We ran rVV10 on TiPt2S3Se3 (P3m1) (-1.5% biaxial strain in the (0001) plane) and found that its ΔE vs. the undeformed cell is 4.389 meV per atom and its ⟨σ∥⟩ (tension positive) is -2.217 GPa.
We ran DFT (LDA) on 3R-MoS2 (R3m) (+3% uniaxial strain along [11-20], other dimensions held) and found that its ΔE vs. the undeformed cell is 10.36 meV per atom and its applied uniaxial stress (σ > 0 for tension) is 6.527 GPa.
When Bi2Sb2SSeTe4 (Cm) (+2% uniaxial strain along [001], other dimensions held) is calculated with rVV10, the ΔE vs. the undeformed cell is 2.833 meV per atom and the applied uniaxial stress (σ > 0 for tension) is 1.354 GPa.
We ran rigid-ion Morse (force field) on ordered Mg0.75Zn0.25O (C2/m, #12) (under biaxial strain of +0.8% in the (010) plane) and found that its ΔE vs. the undeformed cell is 1.277 meV per atom and its ⟨σ∥⟩ (tension positive) is 2.705 GPa.
We ran PET-OMat-S (machine-learned potential) on B4PAs2Sb (Pmm2) (-0.5% biaxial strain in the (100) plane) and found that its ΔE vs. the undeformed cell is 0.736 meV per atom and its ⟨σ∥⟩ (tension positive) is -1.612 GPa.
We ran hybrid DFT (HSE06) on ordered SnS0.25Se0.75 (R-3m, #166) (uniaxial [1-100] strain of -2.4%) and found that its ΔE vs. the undeformed cell is 3.013 meV per atom and its applied uniaxial stress (σ > 0 for tension) is -1.502 GPa.
We ran rigid-ion Morse (force field) on rock-salt ZnO (uniaxial ε_[001] = +1.5%, ε⊥ = 0) and found that its ΔE vs. the undeformed cell is 1.906 meV per atom and its applied uniaxial stress (σ > 0 for tension) is 4.315 GPa.
We ran DFT (r2SCAN) on Cs3TeO4F (P-43m, #215) (under biaxial strain of +1.5% in the (111) plane) and found that its ΔE vs. the undeformed cell is 1.484 meV per atom and its ⟨σ∥⟩ (tension positive) is 0.587 GPa.
We ran AM05 on ScAlN2 (Pmmn) (+3% uniaxial strain along [100], other dimensions held) and found that its ΔE vs. the undeformed cell is 13.27 meV per atom and its applied uniaxial stress (σ > 0 for tension) is 13.98 GPa.
When ZnCdGa4O8 (zinc cadmium gallium oxide) (C2/m, #12) (strained +3.6% in shear between [001] and [010]) is calculated with GFN1-xTB (tight binding), the ΔE vs. the undeformed cell is 0.999 meV per atom and the shear stress τ is 0.777 GPa.
We ran GFN1-xTB (tight binding) on α-Si3N4 (P31c, #159) (under biaxial strain of +1.5% in the (11-20) plane) and found that its ΔE vs. the undeformed cell is 5.611 meV per atom and its ⟨σ∥⟩ (tension positive) is 5.149 GPa.
When hexagonal CrSi2 (uniaxial [11-20] strain of +1.5%) is calculated with DFT (r2SCAN), the ΔE vs. the undeformed cell is 3.280 meV per atom and the applied uniaxial stress (σ > 0 for tension) is 5.955 GPa.
We ran SevenNet-l3i5+D3(BJ) (machine-learned potential) on B2PSb (R3m, #160) (uniaxial ε_[11-20] = +2%, ε⊥ = 0) and found that its ΔE vs. the undeformed cell is 3.588 meV per atom and its applied uniaxial stress (σ > 0 for tension) is 3.962 GPa.
When TmBi2O4Br (P4/mmm, #123) ((001) in-plane biaxial strain of +1.5%, no out-of-plane cell relaxation) is calculated with MACE-MPA-0 (machine-learned potential), the ΔE vs. the undeformed cell is 5.961 meV per atom and the ⟨σ∥⟩ (tension positive) is 3.535 GPa.
When YRh2NiB (yttrium rhodium nickel boride) (P4/mmm, #123) (uniaxial [100] strain of +1%) is calculated with PET-MAD-S 1.6 (machine-learned potential), the ΔE vs. the undeformed cell is 1.091 meV per atom and the applied uniaxial stress (σ > 0 for tension) is 2.437 GPa.
We ran PET-MAD-S 1.6 (machine-learned potential) on ordered Mg0.8Zn0.2O (I4/m, #87) (under biaxial strain of +0.5% in the (100) plane) and found that its ΔE vs. the undeformed cell is 0.477 meV per atom and its ⟨σ∥⟩ (tension positive) is 1.633 GPa.
When Cd4S3Se (I4/mmm) (+2% uniaxial strain along [100]) is calculated with r²SCAN-L, the ΔE vs. the undeformed cell is 2.127 meV per atom and the applied uniaxial stress (σ > 0 for tension) is 1.833 GPa.
When Be2Zn2TeSe3 (Pm) (-2% biaxial strain in the (100) plane) is calculated with DFT (PBEsol), the ΔE vs. the undeformed cell is 7.794 meV per atom and the ⟨σ∥⟩ (tension positive) is -3.092 GPa.
When monoclinic ZnWO4 (uniaxial ε_[010] = +2%, ε⊥ = 0) is calculated with DFT (r2SCAN), the ΔE vs. the undeformed cell is 2.744 meV per atom and the applied uniaxial stress (σ > 0 for tension) is 3.827 GPa.
When YSeO3F (P21/m, #11) (uniaxial ε_[100] = +1.5%, ε⊥ = 0) is calculated with r²SCAN+D3(BJ)-ATM, the ΔE vs. the undeformed cell is 1.915 meV per atom and the applied uniaxial stress (σ > 0 for tension) is 2.404 GPa.
We ran DFT (r2SCAN) on Cd3HgSb4As4 (R3m, #160) (under biaxial strain of +4.5% in the (0001) plane) (remark: doubtful) and found that its ΔE vs. the undeformed cell is 23.74 meV per atom.
We ran r²SCAN+D3(BJ)-ATM on MgBi4O8 (magnesium bismuth oxide) (P-1, #2) (under biaxial strain of +2% in the (001) plane) and found that its ΔE vs. the undeformed cell is 6.268 meV per atom and its ⟨σ∥⟩ (tension positive) is 3.229 GPa.
We ran DFT (PBEsol) on LiO (P42/mnm) (-1% biaxial strain in the (001) plane) and found that its ΔE vs. the undeformed cell is 0.594 meV per atom and its ⟨σ∥⟩ (tension positive) is -0.559 GPa.
We ran DFT (r2SCAN) on Bi2OS2 (Ibam, #72) (strained +4.5% in shear between [100] and [001]) and found that its ΔE vs. the undeformed cell is 1.142 meV per atom and its shear stress τ is 0.786 GPa.
We ran HSEsol on rock-salt TaC (Fm-3m) (+3% uniaxial strain along [110]) (remark: doubtful) and found that its ΔE vs. the undeformed cell is 15.95 meV per atom.
We ran DFT (PBEsol) on CdHg2ZnTe4 (cadmium mercury zinc telluride) (P-4m2, #115) (under biaxial strain of +1% in the (110) plane) and found that its ΔE vs. the undeformed cell is 0.783 meV per atom and its ⟨σ∥⟩ (tension positive) is 0.405 GPa.
We ran DFT (r2SCAN) on KAgO2 (potassium silver oxide) (C2/c, #15) (under biaxial strain of +1.5% in the (001) plane) and found that its ΔE vs. the undeformed cell is 1.364 meV per atom and its ⟨σ∥⟩ (tension positive) is 0.710 GPa.
When FrBiBr6 (francium bismuth bromide) (R-3, #148) (under biaxial strain of +0.75% in the (11-20) plane) is calculated with PET-MAD-S 1.6 (machine-learned potential), the ΔE vs. the undeformed cell is 0.446 meV per atom and the ⟨σ∥⟩ (tension positive) is -0.033 GPa.
We ran PET-MAD-S 1.6+D3(BJ) (machine-learned potential) on Ga4Al4TeSe7 (P3m1, #156) (uniaxial [11-20] strain of +2%) and found that its ΔE vs. the undeformed cell is 2.583 meV per atom and its applied uniaxial stress (σ > 0 for tension) is 1.619 GPa.
We ran MACE-MPA-0 (machine-learned potential) on the Y-Zn-Sn compound YZnSn2 (P4/nmm, #129) (under biaxial strain of +0.5% in the (001) plane) and found that its ΔE vs. the undeformed cell is 0.415 meV per atom and its ⟨σ∥⟩ (tension positive) is 0.561 GPa.
When TaPtSe3Te (Cm, #8) (under biaxial strain of -3.6% in the (100) plane) is calculated with SCAN+rVV10, the ΔE vs. the undeformed cell is 26.76 meV per atom and the ⟨σ∥⟩ (tension positive) is -5.103 GPa.
When Cd3ZnSe3Te (Cm, #8) (uniaxial [100] strain of +0.75%) is calculated with DFT (r2SCAN), the ΔE vs. the undeformed cell is 0.248 meV per atom and the applied uniaxial stress (σ > 0 for tension) is 0.367 GPa.